Calculated properties

1. Ni3CoAl6 (P3m1): GGA-PBEsol atomic volume 13 Å3/atom
2. InGa3O6 (Cm), +1% biaxial strain in the (010) plane: PET-OMat-S (machine-learned potential) atomic volume 12 Å3/atom